DFT results

Q: What does DFT-r2SCAN give for Mg2Ru5Sn3 in C2/m?
A: The theoretical density is 9.59 g/cm^3, the cohesive energy is 4.61 eV atom⁻¹ and the DOS at E_F is 0.878 per eV per atom.

Q: What does DFT-r2SCAN give for Mn₂VF₆ in Pbcn?
A: The theoretical density is 4.03 g/cm^3, the energy above the lowest-energy combination of other phases is 7 meV per atom and the cohesive energy is 4.76 eV atom⁻¹.

Task: estimate the DFT-PBE result for LaFe2Al2B in P4/mmm.
Answer: theoretical density 5.72 g/cm^3, energy above the lowest-energy combination of other phases 10 meV per atom, cohesive energy 4.92 eV atom⁻¹ and DOS at E_F 0.51 per eV per atom

Task: estimate the DFT-r2SCAN result for rock-salt CsH in Fm-3m.
Answer: theoretical density 3.42 g/cm^3, energy above the lowest-energy combination of other phases -69 meV per atom and cohesive energy 1.77 eV atom⁻¹
When it is measured, the density is 3.4 g/cm³ (B1) and the cohesive energy is 82 kcal/mol (atomization energy per formula unit).

Task: estimate the DFT-PBE result for ordered Sn₀.₅Ge₀.₅Se in Pmc2₁.
Answer: theoretical density 5.50 g/cm^3, energy above the lowest-energy combination of other phases 6 meV per atom and cohesive energy 3.36 eV atom⁻¹

Task: estimate the r2SCAN+rVV10 result for Eu₃(PO₄)₂ in R3̄m.
Answer: theoretical density 6.58 g/cm^3 and cohesive energy 6.01 eV atom⁻¹

Q: What does DFT-r2SCAN give for Ni2CdIn in Fm-3m?
A: The theoretical density is 9.63 g/cm^3, the cohesive energy is 3.24 eV atom⁻¹ and the DOS at E_F is 0.53 per eV per atom.

Task: estimate the r2SCAN+U result for Sr₂VWO₆ in I4/m.
Answer: theoretical density 6.82 g/cm^3 and energy above the lowest-energy combination of other phases 5 meV per atom

Task: estimate the DFT-PBE result for B₂S₂O₉ in C2.
Answer: theoretical density 2.36 g/cm^3, energy above the lowest-energy combination of other phases -41 meV per atom and cohesive energy 5.18 eV atom⁻¹

Task: estimate the r2SCAN+rVV10 result for Ba2AuO2Cl in R-3m.
Answer: theoretical density 5.85 g/cm^3, energy above the lowest-energy combination of other phases 6 meV per atom and cohesive energy 4.86 eV atom⁻¹

Task: estimate the DFT-PBE result for Sb₄Si₃O₁₂ in P4̄3m.
Answer: theoretical density 2.61 g/cm^3, energy above the lowest-energy combination of other phases 104 meV per atom and cohesive energy 5.15 eV atom⁻¹

Task: estimate the r2SCAN+rVV10 result for USbS in P4/nmm.
Answer: theoretical density 8.93 g/cm^3, energy above the lowest-energy combination of other phases -53 meV per atom, cohesive energy 5.24 eV atom⁻¹ and DOS at E_F 0.54 per eV per atom

Task: estimate the DFT-r2SCAN result for UNi₂B₂ in Pmma.
Answer: theoretical density 10.95 g/cm^3, cohesive energy 5.79 eV atom⁻¹ and DOS at E_F 0.594 per eV per atom

Q: What does r2SCAN+rVV10 give for BiFeO₃ in Pcca?
A: The theoretical density is 6.42 g/cm^3, the energy above the lowest-energy combination of other phases is 230 meV per atom and the cohesive energy is 4.52 eV atom⁻¹.
In experiments on BiFeO3 (R3c), the density is 8.31 g/cm³ (polycrystal, pycnometer).

Q: What does DFT-PBEsol give for ErS in Fm-3m?
A: The theoretical density is 8.48 g/cm^3 and the DOS at E_F is 0.42 per eV per atom.
In the lab, ErS (Fm-3m) shows a density of 8.38 g/cm³.

Q: What does r2SCAN+D4 give for (C6O2Br4)(Cl2) in P21/c?
A: The theoretical density is 2.88 g/cm^3 and the energy above the lowest-energy combination of other phases is 309 meV per atom.